Calculated properties

Formula, Space group, System, Theory, Remark, Result
"interfacial N dangling bond backed by three Ga, with F added, in SiO2 on the polar faces of GaN", -, "1.1 Å inside GaN from interface 2, SiO2/GaN on the (000-1) N face", HISS, "one site in one model; the site was built around H, so may be tight; a lower structure may be missing; not checked against measurements", "dissociation energy for release of a free F atom, defect charge q = 0 in both initial and final states 2.13 eV; E_bind(F) (relative to the isolated atom, εF at the VBM of GaN, positive if exothermic) 2.13 eV; binding energy with respect to free atomic fluorine for a mid-gap Fermi level in GaN (positive means favourable) 2.13 eV"
amorphous In-Ga-Zn-O (In:Ga:Zn = 3:1:1), -, "O atom (bonded to 2 In, 1 Ga and 1 Zn; 2.56 Å from the defect) at an O vacancy holding one H (charge +1; as H on metal; the missing O was bonded to 2 In and 1 Ga; nearest metals Ga at 1.8 Å, In at 2.1 Å, In at 2.6 Å, In at 3.2 Å and In at 3.7 Å)", r²SCAN, such values missed their lab check; a learned potential made the glass, ¹⁷O quadrupolar coupling constant C_Q 2.35 MHz; asymmetry parameter η of the electric field gradient tensor 0.50
"aqueous SiF3-OSiH3 + H3PO4 reaction (Si–O cleavage, SiO2 cluster model)", -, "extra explicit waters: 3, etchant: 1 M, mechanism: associative", r2SCAN-D4/SMD//B3LYP-D4, this method missed its lab check, ΔG of the product complex vs. separated reactants (25 °C) 18.1 kJ/mol
monoclinic ZrO2, #14, "point defect Ir_Zr, charge +3, spin 2, about C1 symmetry, nucleus: O with 1 Ir at 1.94 Å and 3 Zr at 2.31 to 2.76 Å, 1.94 Å from the atom with the most spin", HSE, -, "isotropic part of the ¹⁷O hyperfine tensor -8.10 MHz; axial component of the ¹⁷O hyperfine tensor, (A∥ − A_iso)/2 -6.29 MHz; ¹⁷O quadrupole coupling constant -3.96 MHz; ηQ 0.72; ∫(ρ↑ − ρ↓) dV over the atom's Voronoi cell 0.290 electrons; s-projected spin magnetization within the atom's PAW sphere 0.006 electrons"
"holmium-doped HfO2 in the polar Pca2_1 phase, Ho on 12.5% of cation sites with compensating V_O on 3.12% of O sites", -, "zero external stress, single Hf28Ho4O62 SQS cell, concerted ferroelectric switching by O migration across the cation layers via Pbcm", r2SCAN+rVV10, this method missed its lab check; real films switch at far lower fields, "intrinsic coercive field from max. dE/dP along the path, forward switching 23.1 MV/cm; Ec (intrinsic, max. path slope, backward) 29.8 MV/cm"
an extra Cl atom in amorphous Ti42C17N41, -, "mean over cells, most stable site half filled in equilibrium with ideal Cl2 gas", r²SCAN, "not checked against measurements; a site's energy may be too low, if the glass itself settled; a most stable site has a host atom moved to another place, and a lower one may have been missed; a learned potential made the glass", log₁₀(p/bar) of the gas at 25 °C -48.0; log₁₀(p/bar) of the gas at 100 °C -36.5; log₁₀(p/bar) of the gas at 400 °C -16.4
hydroxylated wurtzite ZnO(0001) with 5.6×10¹⁴ cm⁻² bridging OH groups, -, "reaction O-H* + In(acac)3 → O-In(acac)2* + Hacac (first ligand exchange), 1.08 nm² simulation cell", r2SCAN+rVV10, crowded by its periodic images; the polar slab has an unscreened field, "d(H–O) at the TS (bond formed) 1.00 Å; d(In–O) at the TS (bond formed) 2.03 Å; d(O–H) at the TS (bond cleaved) 1.98 Å; R(In-O) in the transition-state geometry, shorter of the two bonds broken 2.26 Å; R(In-O) in the transition-state geometry, longer of the two bonds broken 3.85 Å; lower-bound estimate of the transition structure's imaginary frequency 75 cm-1"
luzonite Ga3AlAs4, P-43m, "vanadium (V, which isn't a vacancy) on Al's site, an ordered alloy", DD-RSH-CAM, -, "V–As nearest-neighbour bond length for charge 0 2.49 Å; Δr(V) from the lattice site, q = 0 0.01 Å; V–As nearest-neighbour bond length for charge -1 2.52 Å; Δr(V) from the lattice site, q = -1 0.16 Å"
"lutetium-doped HfO2 in the polar Pca2_1 phase, Lu on 6.25% of cation sites with compensating V_O on 1.56% of O sites", -, "(001) layer, 0% biaxial strain, one quasi-random Hf30Lu2O63 structure, lowest polarization-inversion path found with no constraint on the path, 32 formula units", r2SCAN+rVV10, -, transition-state cell volume normalised by the number of cation sites 33.47 Å^3; calculated band gap (at the transition state) 4.12 eV
"surface Mo–N(CH3)2 bond scission, Mo(N(CH3)2)4* → Mo(N(CH3)2)3* + N(CH3)2*, on Mo(110) with 14.3 preadsorbed Al per nm²", -, periodic surface cell of 1.75 square nanometres, optB88-vdW//rev-vdW-DF2, "the same calculation in rev-vdW-DF2 missed its lab check on clean surfaces' barriers; the path may rise further; only an estimate, as no saddle converged", "Ea from the adsorbed reactant 0.57 eV; apparent activation barrier, referenced to the gas-phase reactant -0.58 eV"
Hf, #194, "vacancy-mediated migration of Fe, on the Hf sublattice, in a pair with one Hf vacancy", r²SCAN, not checked against measurements, "barrier to migration parallel to the (001) plane 0.87 eV; Em (3D), upper bound 0.89 eV; highest saddle-point energy for solute jumps, relative to the most stable solute–vacancy pair 0.87 eV; binding energy of the solute–vacancy pair (positive values mean binding) 0.05 eV"
amorphous Ga2O3, -, "Ga atom (neighbours O at 1.83, 1.83 and 1.94 Å; H at 1.58 Å; nearest metal Ga at 3.05 Å; 1.58 Å from the defect) at an O vacancy holding one H (charge +1; as H on metal; the missing O was bonded to 3 Ga; nearest metals Ga at 1.9 Å, Ga at 2.2 Å, Ga at 2.6 Å, Ga at 2.7 Å and Ga at 2.9 Å)", HSE06 ΔSCF on r2SCAN geometries, "not checked against measurements; a learned potential made the glass; without the cell's charged background, about 0.2 eV higher per unit of positive charge", Ga 2p core-level shift (CLS) from the mean Ga binding energy in the pristine film -0.24 eV
α-quartz SiO2, P3221, "C on O's site next to interstitial K, net spin 0 μB at charge +3 and 1 μB at charge +2", HISS, it has rearranged away from the named sites; the same atoms are lower as another defect; the pair isn't bound at some charges; an unsure charge correction; one vibration describes it poorly; such values missed their lab check, "S (q = +3, from the q = +2 geometry) 100; energy of the effective phonon mode at charge +3, 1D configuration coordinate for the +3/+2 transition 18 meV; S (q = +2, from the q = +3 geometry) 65; energy of the effective phonon mode at charge +2, 1D configuration coordinate for the +3/+2 transition 33 meV; photoluminescence linewidth at 0 K for recombination of a conduction-band electron with the defect in charge state +3 0.55 eV"
clean platinum (111) surface, -, "ordered monolayer of the amine C6H7N (R-NH2 → RNH2*, R = phenyl), areal density 5 nm⁻², 2-molecule supercell", rev-vdW-DF2, not checked against measurements, substrate workfunction (WF) before SAM deposition 5.96 eV
2H-WSe2, -, "(V_W–O_Se) defect complex, 2H polytype, at the measured lattice, charge -2, C1 but nearly Cs symmetry, local vibrational mode: the 3rd highest of 3", r²SCAN, the ground state's spin is unsure; may lie within the host's longitudinal optical band, "harmonic wavenumber 317 cm-1; ω_harm (72-site cell, 1 k-point) 322 cm-1"
amorphous oxide of Ga and Zn in the atomic ratio 2:1, -, "Ga atom (bonded to 4 O at 1.85 to 1.91 Å), non-defective cell, melt-quench realization 8", r2SCAN with semicore states, such values missed their lab check; a learned potential made the glass, ⁷¹Ga NMR quadrupolar coupling parameter C_Q 25.2 MHz
"the second transition state in the aqueous cleavage of the Ge-Si bond of GeH2-Si on an edge of a ten-atom cage cut from silicon and capped with H, as on a (100) face, with Si elsewhere (a cluster model of SiGe) by OH⁻", -, "3 further explicit waters, etchant at 1 mol/L, direct path with no adduct; at this point: H transfer", ωB97M-V/SMD//B3LYP-D4, -, central Ge atomic charge (IAO) 0.66 e; IAO atomic charge on the departing Si atom -0.14 e
pristine Co(0001), -, "band of the skeletal bend at C bonded to two C, Co and N (mixed with the Co-C stretch of C bonded to two C, Co and N; the highest in wavenumber of 3 such; one mode per cell) at the reacting site after the step aniline → NHPh* + H* (aniline dissociates at a bond to H), slab model with a cell area of 0.8 nm²", rev-vdW-DF2, not checked against measurements; the product may have lower forms, surface-normal component of the infrared intensity per cell 5.7 km/mol
glassy InGaZnO4, -, metal atom (of those within 4 Å) whose 1s level changes most at interstitial H (charge +1), LAK ΔSCF on r2SCAN geometries, not checked against measurements; a learned potential made the glass; some sites include a lasting rearrangement of the glass, "Ga 2p XPS BE shift variability between sites where the probed atom is Ga (1 SD, n = 26) 0.24 eV; In 3d XPS BE shift variability between sites where the probed atom is In (1 SD, n = 13) 0.33 eV"
clean alpha-Al2O3 (1-102), -, "ordered monolayer of the amine C4H11N (R-NH2 → RNH2*, R = butyl), areal density 2.74 nm⁻², 2-molecule supercell", BEEF-vdW on rev-vdW-DF2 geometries, this kind of calculation missed its lab check; such changes were mostly too negative, "vacuum level shift ΔE_vac on coating, excluding band bending -1.85 eV"
AuAl2, Fm-3m, -, PBEsol + non-self-consistent spin-orbit coupling on rescaled r2SCAN geometries, not checked against measurements, bulk Sharvin conductance per unit area in the [001] direction at 300 K 0.661 ×10¹⁵ S/m²
single Rh adatom on the Zn(0001) surface, -, -, GGA-PBEsol, "the same calculation in r2SCAN+rVV10 missed its lab check on barriers; the adatom is partly embedded, or the surface buckles under it", "surface migration energy by the hopping mechanism, easiest direction 0.377 eV"
alpha-quartz GeO2, -, "point defect Y_Ge, N↑ − N↓ equivalent to 1 μB at q = 0 and 0 μB at q = -1", HSE, the same atoms are lower as another defect; such energies were too low in their lab check, "vertical optical emission energy, conduction band to defect, charge 0 before capture 1.85 eV; vertical electron photoionization energy of the defect in charge state -1 4.87 eV; vertical photoluminescence energy for hole capture at charge -1 0.72 eV; vertical photoionization energy for hole emission from charge state 0 3.73 eV"
ZrSi2, #63, "V impurity, Δμi ≤ 0 and vacancy E_f ≥ 0 as the only bounds on the rich limits, no limits from other compounds", r²SCAN, this method missed its lab check; this route is in doubt, "Zr-rich equilibrium activation enthalpy of diffusion via V_Zr, with its most stable site as the zero of energy 8.70 eV; Si-rich equilibrium activation enthalpy of diffusion via V_Zr, with its most stable site as the zero of energy 5.76 eV"